formula  symmetry  functional  result
Ga3Al2P4As  Cm  MACE-MPA-0 (machine-learned potential)  Voigt–Reuss–Hill shear modulus 42.58 GPa; Young's modulus (Voigt–Reuss–Hill average) 109.5 GPa; VRH Poisson's ratio 0.286; empirically estimated Vickers hardness 6.429 GPa; polycrystalline longitudinal sound velocity 6.289 km s⁻¹; polycrystalline transverse sound velocity 3.442 km s⁻¹
Nb5Te2S2  C2/m  PET-OMat-S (machine-learned potential)  Voigt–Reuss–Hill shear modulus 60.19 GPa; Young's modulus (Voigt–Reuss–Hill average) 151.8 GPa; maximum zone-centre vibrational frequency of the computational cell 332.9 cm⁻¹; VRH Poisson's ratio 0.261; polycrystalline longitudinal sound velocity 5.004 km s⁻¹; polycrystalline transverse sound velocity 2.847 km s⁻¹
GaAlNP  Pmn2_1  PET-OMat-S (machine-learned potential)  Voigt–Reuss–Hill shear modulus 60.51 GPa; Young's modulus (Voigt–Reuss–Hill average) 152.1 GPa; VRH Poisson's ratio 0.257; empirically estimated Vickers hardness 9.136 GPa; polycrystalline longitudinal sound velocity 7.012 km s⁻¹; polycrystalline transverse sound velocity 4.013 km s⁻¹
Cu5PdP2As2  Fmm2  PET-OMAD-S (machine-learned potential)  Voigt–Reuss–Hill shear modulus 19.39 GPa; Young's modulus (Voigt–Reuss–Hill average) 54.51 GPa; maximum zone-centre vibrational frequency of the computational cell 381.0 cm⁻¹; alloy formation enthalpy from the Pmm2 parent compounds Cu3PAs and Pd3PAs 32.67 meV atom⁻¹
K4Li2AsP  Amm2  PET-OMat-S (machine-learned potential)  Voigt–Reuss–Hill shear modulus 9.88 GPa; Young's modulus (Voigt–Reuss–Hill average) 24.71 GPa; maximum zone-centre vibrational frequency of the computational cell 493.9 cm⁻¹; alloy formation enthalpy from the Cmcm parent compounds K2LiAs and K2LiP 0.413 meV atom⁻¹
BaSrZrRuO6  F-43m  MACE-MPA-0 (machine-learned potential)  Voigt–Reuss–Hill shear modulus 76.28 GPa; Young's modulus (Voigt–Reuss–Hill average) 197.8 GPa; maximum zone-centre vibrational frequency of the computational cell 753.1 cm⁻¹; alloy formation enthalpy from the I4/m parent compounds Sr2ZrRuO6 and Ba2ZrRuO6 10.05 meV atom⁻¹; VRH Poisson's ratio 0.296; polycrystalline longitudinal sound velocity 6.567 km s⁻¹
In4GaAsPSb3  Cm  PET-OMAD-S (machine-learned potential)  Voigt–Reuss–Hill shear modulus 21.98 GPa; Young's modulus (Voigt–Reuss–Hill average) 57.28 GPa; maximum zone-centre vibrational frequency of the computational cell 319.9 cm⁻¹; alloy formation enthalpy from the Cm parent compounds In4GaAs2Sb3 and In4GaP2Sb3 -0.284 meV atom⁻¹; VRH Poisson's ratio 0.303; empirically estimated Vickers hardness 3.319 GPa
ordered CaSi1.25Ge0.75  R3m  PET-OMat-S (machine-learned potential)  Voigt–Reuss–Hill shear modulus 41.64 GPa; Young's modulus (Voigt–Reuss–Hill average) 99.48 GPa; maximum zone-centre vibrational frequency of the computational cell 370.1 cm⁻¹; alloy formation enthalpy from the R-3m parent compounds CaSi2 and CaGe2 11.36 meV atom⁻¹; VRH Poisson's ratio 0.195; polycrystalline longitudinal sound velocity 5.968 km s⁻¹